Within DFT (r2SCAN), the (100) face of FeIr₂Rh [#139] (5.7 Å slab) is found to have a surface energy of 2.90 J/m².
The (100) face of CsAlTe₂ [#15] (11.1 Å slab) was studied in r2SCAN+SOC (remark: doubtful: it includes the strain energy of another functional's geometry), where its surface energy equals 0.18 J/m².
The (010) face of Ca₂SnSe₄ [#55] (17.5 Å slab) was studied in r2SCAN+SOC (remark: doubtful: it includes the strain energy of another functional's geometry), where its surface energy equals 0.63 J/m².
The (112̄0) face of SrIn₂P₂ [#166] (4.1 Å slab) was studied in WC (remark: doubtful: it includes the strain energy of another functional's geometry), where its surface energy equals 0.67 J/m².
The (100) face of YCo₂AlC [#63] (7.6 Å slab) was studied in hybrid DFT (HSE06) (remark: doubtful: it includes the strain energy of another functional's geometry), where its surface energy equals 2.24 J/m².
The (110) face of ScHfCo₂ [#123] (8.8 Å slab) was studied in HISS (remark: doubtful: it includes the strain energy of another functional's geometry), where its surface energy equals 2.06 J/m².
Within PET-MAD-S 1.6 (machine-learned potential), the (110) face of Ti₃Cu₂ [#139] (4.3 Å slab) is found to have a surface energy of 1.88 J/m².
Within PET-OMat-S (machine-learned potential), the (0001) surface of U2N3 [P-3m1] (5.7 Å film) is found to have a surface energy of 1.08 J/m².
The (100) face of CaFeO₂Cl [#12] (18.7 Å slab) was studied in DFT (PBEsol) (remark: not the ground state), where its surface energy equals 0.53 J/m².
Within PBEsol+D3, the (11-20) surface of CsBrF6 [R-3m] (14.4 Å film) (remark: doubtful: it includes the strain energy of another functional's geometry) is found to have a surface energy of 0.24 J/m².
The (101̄0) face of Ti₂Co₃Ge [#194] (8.3 Å slab) was studied in DFT (r2SCAN), where its surface energy equals 2.77 J/m².
The (100) face of SrPtGa₃ [#107] (8.7 Å slab) was studied in PET-OMat-S (machine-learned potential), where its surface energy equals 0.73 J/m².
The (001) surface of Ba3Au4Cu2 [C2/m] (8.7 Å film) was studied in hybrid DFT (HSE06) (remark: doubtful: it includes the strain energy of another functional's geometry), where its surface energy equals 0.45 J/m².
The (010) face of CuHgO₂ [#12] (6.0 Å slab) was studied in DFT (PBEsol), where its surface energy equals 1.24 J/m².
Within PBEsol+D3(BJ), the (11-20) surface of Cd3Hg2SeTe4 [R3m] (9.1 Å film) (remark: doubtful: it includes the strain energy of another functional's geometry) is found to have a surface energy of 0.46 J/m².
The (110) face of MgPd₅Al₄ [#123] (6.4 Å slab) was studied in r2SCAN+D3(BJ), where its surface energy equals 1.69 J/m².
Within DFT (PBEsol), the (112̄0) face of BaOsCoO₆ [#149] (7.6 Å slab) (remark: doubtful) is found to have a surface energy of 0.86 J/m².
Within hybrid DFT (HSE06), the (311) face of NbRh₃ [#221] (5.8 Å slab) (remark: doubtful: it includes the strain energy of another functional's geometry) is found to have a surface energy of 2.92 J/m².
Within DFT (PBEsol), the (100) face of CaMn₂NP [#63] (5.3 Å slab) is found to have a surface energy of 1.97 J/m².
The (100) face of NaMgSb [#129] (11.5 Å slab) was studied in DFT (r2SCAN), where its surface energy equals 0.55 J/m².
The (110) face of AgCu₂ [#139] (9.6 Å slab) was studied in DFT (PBEsol), where its surface energy equals 1.43 J/m².
The (112̄0) face of MnIr₃ [#187] (8.0 Å slab) was studied in DFT (LDA) (remark: doubtful: it includes the strain energy of another functional's geometry), where its surface energy equals 4.06 J/m².
Within r2SCAN+SOC, the (101) face of TaRu₃Ge₂ [#123] (11.4 Å slab) is found to have a surface energy of 1.91 J/m².
Within DFT (PBEsol), the (001) face of TaVB₃ [#63] (6.1 Å slab) is found to have a surface energy of 3.60 J/m².